DFT results

[DFT-r2SCAN] amorphous InGaZnO4 of low density (4.75 g/cm³), O atom (bonded to 1 In and 2 Zn; 3.28 Å from the defect) at interstitial H (charge +1; as a hydroxyl; nearest metals In at 2.6 Å, In at 2.6 Å, In at 3.0 Å, Ga at 3.0 Å and Zn at 3.3 Å) (remark: not checked against measurements; a learned potential made the glass; without the cell's charged background, about 0.2 eV higher per unit of positive charge; with the core hole its sign may differ): O 1s XPS binding energy shift (initial-state approximation) referenced to the mean of all O sites in the defect-free film = -0.15 eV, initial-state oxygen 1s core-electron binding energy minus that of the same atom without the defect = -0.08 eV